Simulation summary

Task: estimate the LAK ΔSCF on r2SCAN geometries result for a Zn atom (neighbours O at 1.92, 1.96 and 2.15 Å; H at 1.61 Å; nearest metal Zn at 2.83 Å; 1.61 Å from the defect) at interstitial H (charge -1; as H on metal; nearest metals Zn at 1.6 Å, Zn at 1.7 Å, Zn at 2.9 Å, Zn at 3.1 Å and In at 3.3 Å) in low-density a-InGaZnO4 (ρ = 5.53 g/cm³) (remark: not checked against measurements; a learned potential made the glass; usually not the lowest form at this charge; without the cell's charged background, about 0.2 eV higher per unit of positive charge).
Answer: Zn 2p BE shift vs. mean Zn BE of the defect-free film -0.41 eV